[r²SCAN+rVV10] neodymium-doped ZrO2, monoclinic P21/c polymorph, 6.25% cation-site substitution, 1.56% of O sites vacant as compensation, clamped to the polar phase's (111) plane at +2% biaxial strain, in its own lowest orientation, one quasi-random Zr30Nd2O63 cell (remark: not checked against measurements): shortest pseudocubic lattice parameter = 5.011 Å, middle pseudocubic lattice parameter = 5.160 Å, length of the longest pseudocubic cell edge = 5.359 Å
[LDA] o-ZrO2 (Pca2₁, polar), clamped to the polar phase's (101) plane at +2% biaxial strain, in its own lowest orientation (remark: not checked against measurements): shortest pseudocubic lattice parameter = 5.041 Å, middle pseudocubic lattice parameter = 5.117 Å, length of the longest pseudocubic cell edge = 5.219 Å
[r²SCAN] antipolar o-Hf0.75Zr0.25O2 (Pbca) with Ti substituted at 3.12% of the cation sites, stress-free, one quasi-random Hf23Zr8TiO64 cell (remark: not checked against measurements): shortest pseudocubic lattice parameter = 5.007 Å, middle pseudocubic lattice parameter = 5.064 Å, length of the longest pseudocubic cell edge = 5.231 Å
[PBEsol] polar orthorhombic (Pca21) Hf0.5Zr0.5O2 with Ba on 3.12% of the cation sites and compensating vacancies on 1.56% of the O sites, clamped to the polar phase's (111) plane at +1% biaxial strain, in its own lowest orientation, one quasi-random Zr16Hf15BaO63 cell (remark: not checked against measurements): shortest pseudocubic lattice parameter = 5.060 Å, middle pseudocubic lattice parameter = 5.097 Å, length of the longest pseudocubic cell edge = 5.284 Å
[PBEsol] antipolar orthorhombic (Pbca) ZrO2 with N on 3.12% of the anion sites and Cl on 3.12% of the anion sites, stress-free, Zr32O60N2Cl2 cell (remark: not checked against measurements): shortest pseudocubic lattice parameter = 5.059 Å, middle pseudocubic lattice parameter = 5.105 Å, length of the longest pseudocubic cell edge = 5.277 Å
[r²SCAN+rVV10] antipolar orthorhombic (Pbca) HfO2 with Y on 6.25% of the cation sites and V on 6.25% of the cation sites, stress-free, one quasi-random Hf28Y2V2O64 cell (remark: not checked against measurements): shortest pseudocubic lattice parameter = 4.987 Å, middle pseudocubic lattice parameter = 5.049 Å, length of the longest pseudocubic cell edge = 5.211 Å
[PBEsol] antipolar Pbca ZrO2 co-doped with 6.25% La and 6.25% Sc on the cation sublattice and charge-compensated by 3.12% vacancies on the O sublattice, stress-free, one quasi-random Zr28La2Sc2O62 cell (remark: not checked against measurements): shortest pseudocubic lattice parameter = 5.041 Å, middle pseudocubic lattice parameter = 5.121 Å, length of the longest pseudocubic cell edge = 5.262 Å
[r²SCAN] Pca2₁ ZrO2 with 6.25% La on cation sites, compensated by vacancies on 1.56% of O sites, clamped to the polar phase's (001) plane at +3% biaxial strain, in its own lowest orientation, one quasi-random Zr30La2O63 cell (remark: not checked against measurements): shortest pseudocubic lattice parameter = 5.022 Å, middle pseudocubic lattice parameter = 5.252 Å, length of the longest pseudocubic cell edge = 5.476 Å
[LDA] antipolar Pbca-ZrO2 with 6.25% of the host cations replaced by erbium and 1.56% of the oxygen sites left vacant to compensate, clamped to the polar phase's (001) plane at +2% biaxial strain, in its own lowest orientation, one quasi-random Zr30Er2O63 cell (remark: not checked against measurements): shortest pseudocubic lattice parameter = 4.922 Å, middle pseudocubic lattice parameter = 5.131 Å, length of the longest pseudocubic cell edge = 5.324 Å
[r²SCAN+rVV10] antipolar o-ZrO2 (Pbca) with Sn substituted at 6.25% of the cation sites, clamped to the polar phase's (001) plane at -2% biaxial strain, in its own lowest orientation, one quasi-random Zr30Sn2O64 cell (remark: not checked against measurements): shortest pseudocubic lattice parameter = 4.956 Å, middle pseudocubic lattice parameter = 5.170 Å, length of the longest pseudocubic cell edge = 5.259 Å
[r²SCAN+rVV10] aluminum-doped ZrO2, monoclinic P21/c polymorph, 12.5% cation-site substitution, 3.12% of O sites vacant as compensation, clamped to the polar phase's (111) plane at +2% biaxial strain, in its own lowest orientation, one quasi-random Zr28Al4O62 cell (remark: not checked against measurements): shortest pseudocubic lattice parameter = 4.931 Å, middle pseudocubic lattice parameter = 5.133 Å, length of the longest pseudocubic cell edge = 5.328 Å
[PBEsol] tetragonal (P42/nmc) phase of Hf0.75Zr0.25O2 doped with Gd on 12.5% of cation sites, with 3.12% of the O sites vacant for charge compensation, stress-free, one quasi-random Hf21Zr7Gd4O62 cell (remark: not checked against measurements; nearer to cubic than to tetragonal): shortest pseudocubic lattice parameter = 5.113 Å, middle pseudocubic lattice parameter = 5.116 Å, length of the longest pseudocubic cell edge = 5.119 Å
[r²SCAN] thulium-doped Hf0.5Zr0.5O2, monoclinic P21/c polymorph, 12.5% cation-site substitution, 3.12% of O sites vacant as compensation, stress-free, one quasi-random Hf14Zr14Tm4O62 cell (remark: not checked against measurements): shortest pseudocubic lattice parameter = 5.174 Å, middle pseudocubic lattice parameter = 5.217 Å, length of the longest pseudocubic cell edge = 5.332 Å
[r²SCAN+rVV10] nonpolar orthorhombic Pbcn polymorph of HfO2 at cation fractions of 3.12% Mg and 6.25% Ta, stress-free, one quasi-random Hf29Ta2MgO64 cell (remark: not checked against measurements): shortest pseudocubic lattice parameter = 4.884 Å, middle pseudocubic lattice parameter = 5.192 Å, length of the longest pseudocubic cell edge = 5.707 Å
[r²SCAN] tetragonal P42/nmc HfO2 with La substituting 6.25% of the cation sites and H substituting 3.12% of the anion sites, stress-free, one quasi-random Hf30La2O62H2 cell (remark: not checked against measurements; the tetragonal cell is distorted, and is tetragonal only on average): shortest pseudocubic lattice parameter = 5.097 Å, middle pseudocubic lattice parameter = 5.115 Å, length of the longest pseudocubic cell edge = 5.213 Å
[PBEsol] monoclinic (P21/c) Hf0.75Zr0.25O2 with Ba on 6.25% of the cation sites and compensating vacancies on 3.12% of the O sites, stress-free, one quasi-random Hf23Zr7Ba2O62 cell (remark: not checked against measurements): shortest pseudocubic lattice parameter = 5.093 Å, middle pseudocubic lattice parameter = 5.245 Å, length of the longest pseudocubic cell edge = 5.287 Å
[LDA] antipolar orthorhombic (Pbca) HfO2 with Pr on 6.25% of the cation sites and compensating vacancies on 1.56% of the O sites, stress-free, one quasi-random Hf30Pr2O63 cell (remark: not checked against measurements): shortest pseudocubic lattice parameter = 4.993 Å, middle pseudocubic lattice parameter = 5.040 Å, length of the longest pseudocubic cell edge = 5.199 Å
[r²SCAN+rVV10] antipolar orthorhombic HfO2 (space group Pbca) in which lanthanum substitutes for 3.12% of the cations and hydrogen for 1.56% of the anions, stress-free, one quasi-random Hf31LaO63H cell (remark: not checked against measurements): shortest pseudocubic lattice parameter = 5.009 Å, middle pseudocubic lattice parameter = 5.066 Å, length of the longest pseudocubic cell edge = 5.230 Å
[r²SCAN] antipolar o-ZrO2 (Pbca) with 6.25% of cation sites occupied by Al and 6.25% by Ta, clamped to the polar phase's (001) plane at -2% biaxial strain, in its own lowest orientation, one quasi-random Zr28Al2Ta2O64 cell (remark: not checked against measurements): shortest pseudocubic lattice parameter = 4.930 Å, middle pseudocubic lattice parameter = 5.189 Å, length of the longest pseudocubic cell edge = 5.235 Å
[r²SCAN+rVV10] antipolar Pbca-HfO2 with 12.5% of the host cations replaced by yttrium and 3.12% of the oxygen sites left vacant to compensate, clamped to the polar phase's (001) plane at +2% biaxial strain, in its own lowest orientation, one quasi-random Hf28Y4O62 cell (remark: not checked against measurements): shortest pseudocubic lattice parameter = 4.981 Å, middle pseudocubic lattice parameter = 5.158 Å, length of the longest pseudocubic cell edge = 5.349 Å
[r²SCAN+rVV10] nonpolar orthorhombic Pbcn polymorph of HfO2 at cation fractions of 3.12% Si and 3.12% Ce, stress-free, one quasi-random Hf30SiCeO64 cell (remark: not checked against measurements): shortest pseudocubic lattice parameter = 4.908 Å, middle pseudocubic lattice parameter = 5.181 Å, length of the longest pseudocubic cell edge = 5.674 Å
[PBEsol] polar orthorhombic (Pca21) HfO2 with Y on 6.25% of the cation sites and compensating vacancies on 1.56% of the O sites, clamped to the polar phase's (111) plane at -2% biaxial strain, in its own lowest orientation, one quasi-random Hf30Y2O63 cell (remark: not checked against measurements): shortest pseudocubic lattice parameter = 5.009 Å, middle pseudocubic lattice parameter = 5.041 Å, length of the longest pseudocubic cell edge = 5.192 Å
[LDA] antipolar orthorhombic (Pbca) Hf0.5Zr0.5O2 with Eu on 12.5% of the cation sites and compensating vacancies on 3.12% of the O sites, stress-free, one quasi-random Hf14Zr14Eu4O62 cell (remark: not checked against measurements): shortest pseudocubic lattice parameter = 5.045 Å, middle pseudocubic lattice parameter = 5.091 Å, length of the longest pseudocubic cell edge = 5.188 Å
[HSE06] monoclinic (P21/c) ZrO2 with Sr on 3.12% of the cation sites, compensating vacancies on 1.56% of the O sites and uncompensated vacancies on 3.12% of the O sites, stress-free, one quasi-random Zr31SrO61 cell (remark: not checked against measurements): shortest pseudocubic lattice parameter = 5.153 Å, middle pseudocubic lattice parameter = 5.207 Å, length of the longest pseudocubic cell edge = 5.320 Å
[r²SCAN+rVV10] antipolar o-ZrO2 (Pbca) with 6.25% of cation sites occupied by La and 3.12% by W, stress-free, one quasi-random Zr29La2WO64 cell (remark: not checked against measurements): shortest pseudocubic lattice parameter = 5.071 Å, middle pseudocubic lattice parameter = 5.118 Å, length of the longest pseudocubic cell edge = 5.282 Å
[r²SCAN] silicon-doped Hf0.75Zr0.25O2, monoclinic P21/c polymorph, 3.12% cation-site doping, stress-free, one quasi-random Hf23Zr8SiO64 cell (remark: not checked against measurements): shortest pseudocubic lattice parameter = 5.115 Å, middle pseudocubic lattice parameter = 5.159 Å, length of the longest pseudocubic cell edge = 5.330 Å
[LDA] polar orthorhombic (Pca21) Hf0.5Zr0.5O2 with Sc on 12.5% of the cation sites and compensating vacancies on 3.12% of the O sites, clamped to the polar phase's (111) plane at 0% biaxial strain, in its own lowest orientation, one quasi-random Hf14Zr14Sc4O62 cell (remark: not checked against measurements): shortest pseudocubic lattice parameter = 5.009 Å, middle pseudocubic lattice parameter = 5.037 Å, length of the longest pseudocubic cell edge = 5.145 Å
[PBEsol] Hf0.5Zr0.5O2, tetragonal, S.G. P42/nmc, cation sites 6.25% Y and 3.12% W, stress-free, one quasi-random Zr15Hf14Y2WO64 cell (remark: not checked against measurements): shortest pseudocubic lattice parameter = 5.072 Å, middle pseudocubic lattice parameter = 5.093 Å, length of the longest pseudocubic cell edge = 5.165 Å
[LDA] monoclinic (P21/c) HfO2 with Sr on 3.12% of the cation sites and W on 3.12% of the cation sites, stress-free, one quasi-random Hf30SrWO64 cell (remark: not checked against measurements): shortest pseudocubic lattice parameter = 5.061 Å, middle pseudocubic lattice parameter = 5.154 Å, length of the longest pseudocubic cell edge = 5.211 Å
[PBEsol] monoclinic (P21/c) Hf0.5Zr0.5O2 with Mg on 6.25% of the cation sites and Ta on 12.5% of the cation sites, stress-free, one quasi-random Hf13Zr13Ta4Mg2O64 cell (remark: not checked against measurements): shortest pseudocubic lattice parameter = 5.087 Å, middle pseudocubic lattice parameter = 5.164 Å, length of the longest pseudocubic cell edge = 5.267 Å
[HSE06] monoclinic (P21/c) Hf0.25Zr0.75O2 with Mg on 3.12% of the cation sites and compensating vacancies on 1.56% of the O sites, stress-free, one quasi-random Zr24Hf7MgO63 cell (remark: not checked against measurements): shortest pseudocubic lattice parameter = 5.147 Å, middle pseudocubic lattice parameter = 5.186 Å, length of the longest pseudocubic cell edge = 5.312 Å
[PBEsol] gadolinium-doped Hf0.25Zr0.75O2, monoclinic P21/c polymorph, 6.25% cation-site substitution, 1.56% of O sites vacant as compensation, stress-free, one quasi-random Zr23Hf7Gd2O63 cell (remark: not checked against measurements): shortest pseudocubic lattice parameter = 5.161 Å, middle pseudocubic lattice parameter = 5.211 Å, length of the longest pseudocubic cell edge = 5.321 Å